Task: estimate the r2SCAN+rVV10 result for one O atom on freestanding graphene with a single-ring hole passivated by 6 F atoms, one on each rim atom (remark: r2SCAN+rVV10 missed the one such barrier measured).
Answer: relative energy ΔE at the permeation TS (vs. free atom) -1.53 eV, transition-state energy for crossing the sheet vs. ½ O2 1.28 eV and TS energy for passing through the layer relative to the pristine-layer adatom 0.27 eV

Task: estimate the r2SCAN+rVV10 result for a single Cl atom interacting with a perfect free-standing graphene monolayer (remark: r2SCAN+rVV10 missed the one such barrier measured; bonds of the sheet break open).
Answer: relative energy ΔE at the permeation TS (vs. free atom) 12.80 eV and transition-state energy for crossing the sheet vs. ½ Cl2 14.09 eV